[r²SCAN + spin-orbit coupling] monoclinic TaSb2 (C2/m), conduction electrons (remark: The undoped crystal's own electrons and holes change the coefficient by 10 μV/K or more up to 10²⁰ per cm³ at 300 K, up to 10²⁰ at 600 K and up to 10²¹ at 900 K, and the second set's often at heavier doping and lower temperature too. Those values hang on the overlap, and on giving electrons and holes the same relaxation time. HSE06 gives these bands no gap): thermoelectric power at 300 K and a carrier density of 1e+18 cm⁻³ = -12 uV/K, thermoelectric power at 300 K and a carrier density of 1e+19 cm⁻³ = -12 uV/K, thermoelectric power at 300 K and a carrier density of 1e+20 cm⁻³ = -19 uV/K, thermoelectric power at 300 K and a carrier density of 1e+21 cm⁻³ = -27 uV/K
[r²SCAN + spin-orbit coupling] tetragonal Mg4TeSe2S (P-4m2), conduction electrons: thermoelectric power at 300 K and a carrier density of 1e+18 cm⁻³ = -311 uV/K, thermoelectric power at 300 K and a carrier density of 1e+19 cm⁻³ = -134 uV/K, thermoelectric power at 300 K and a carrier density of 1e+20 cm⁻³ = -37 uV/K
[HSE06 + spin-orbit coupling] orthorhombic Ba3Sc(CO3)F7 (Cmcm), free holes (remark: The holes are so heavy that they may hop rather than move in bands, which the calculation assumes): thermoelectric power at 300 K and a carrier density of 1e+18 cm⁻³ = 770 uV/K, thermoelectric power at 300 K and a carrier density of 1e+19 cm⁻³ = 571 uV/K, thermoelectric power at 300 K and a carrier density of 1e+20 cm⁻³ = 372 uV/K, thermoelectric power at 300 K and a carrier density of 1e+21 cm⁻³ = 171 uV/K
[HSE06 + spin-orbit coupling] AgAuO2 (P21/c), holes: thermoelectric power at 300 K and a carrier density of 1e+18 cm⁻³ = 540 uV/K, thermoelectric power at 300 K and a carrier density of 1e+19 cm⁻³ = 344 uV/K, thermoelectric power at 300 K and a carrier density of 1e+20 cm⁻³ = 167 uV/K, thermoelectric power at 300 K and a carrier density of 1e+21 cm⁻³ = 87 uV/K
[HSE06 + spin-orbit coupling] monoclinic Sr2P2Se6 (P2_1/c), free holes: thermoelectric power at 300 K and a carrier density of 1e+18 cm⁻³ = 624 uV/K, thermoelectric power at 300 K and a carrier density of 1e+19 cm⁻³ = 427 uV/K, thermoelectric power at 300 K and a carrier density of 1e+20 cm⁻³ = 241 uV/K, thermoelectric power at 300 K and a carrier density of 1e+21 cm⁻³ = 86 uV/K
[r²SCAN + spin-orbit coupling] orthorhombic RbSc3F10 (Pmma), conduction electrons: thermoelectric power at 300 K and a carrier density of 1e+18 cm⁻³ = -669 uV/K, thermoelectric power at 300 K and a carrier density of 1e+19 cm⁻³ = -471 uV/K, thermoelectric power at 300 K and a carrier density of 1e+20 cm⁻³ = -281 uV/K, thermoelectric power at 300 K and a carrier density of 1e+21 cm⁻³ = -126 uV/K
[r²SCAN + spin-orbit coupling] inverse spinel Zn2SnO4 (Imma), free holes: thermoelectric power at 300 K and a carrier density of 1e+18 cm⁻³ = 726 uV/K, thermoelectric power at 300 K and a carrier density of 1e+19 cm⁻³ = 528 uV/K, thermoelectric power at 300 K and a carrier density of 1e+20 cm⁻³ = 331 uV/K, thermoelectric power at 300 K and a carrier density of 1e+21 cm⁻³ = 138 uV/K
[HSE06 + spin-orbit coupling] monoclinic ordered GeSe0.5S0.5 (P2_1/m), conduction electrons: thermoelectric power at 300 K and a carrier density of 1e+18 cm⁻³ = -590 uV/K, thermoelectric power at 300 K and a carrier density of 1e+19 cm⁻³ = -393 uV/K, thermoelectric power at 300 K and a carrier density of 1e+20 cm⁻³ = -199 uV/K, thermoelectric power at 300 K and a carrier density of 1e+21 cm⁻³ = -46 uV/K
[r²SCAN + spin-orbit coupling] rhombohedral Zn2InSbO6 (R3), free holes: thermoelectric power at 300 K and a carrier density of 1e+18 cm⁻³ = 764 uV/K, thermoelectric power at 300 K and a carrier density of 1e+19 cm⁻³ = 566 uV/K, thermoelectric power at 300 K and a carrier density of 1e+20 cm⁻³ = 369 uV/K, thermoelectric power at 300 K and a carrier density of 1e+21 cm⁻³ = 182 uV/K
[r²SCAN + spin-orbit coupling] LaCuMgSe3 (P21/m), electrons (remark: The undoped crystal's own electrons and holes change the coefficient by 10 μV/K or more up to 10¹⁸ per cm³ at 900 K, and the second set's often at heavier doping and lower temperature too. Those values hang on the gap, and on giving electrons and holes the same relaxation time. r2SCAN usually makes a gap too narrow. HSE06 gives these bands a gap of 1.49 eV): thermoelectric power at 300 K and a carrier density of 1e+18 cm⁻³ = -424 uV/K, thermoelectric power at 300 K and a carrier density of 1e+19 cm⁻³ = -232 uV/K, thermoelectric power at 300 K and a carrier density of 1e+20 cm⁻³ = -79 uV/K, thermoelectric power at 300 K and a carrier density of 1e+21 cm⁻³ = -28 uV/K
[r²SCAN + spin-orbit coupling] La2Hf2O5S2 (I4/mmm), electrons: thermoelectric power at 300 K and a carrier density of 1e+18 cm⁻³ = -490 uV/K, thermoelectric power at 300 K and a carrier density of 1e+19 cm⁻³ = -292 uV/K, thermoelectric power at 300 K and a carrier density of 1e+20 cm⁻³ = -102 uV/K
[r²SCAN + spin-orbit coupling] NaY(BH4)4 (Cmcm), holes: thermoelectric power at 300 K and a carrier density of 1e+18 cm⁻³ = 750 uV/K, thermoelectric power at 300 K and a carrier density of 1e+19 cm⁻³ = 551 uV/K, thermoelectric power at 300 K and a carrier density of 1e+20 cm⁻³ = 353 uV/K, thermoelectric power at 300 K and a carrier density of 1e+21 cm⁻³ = 152 uV/K